## TaSi2C3 in #156
DFT-PBE results
volume: 11.8 A^3/atom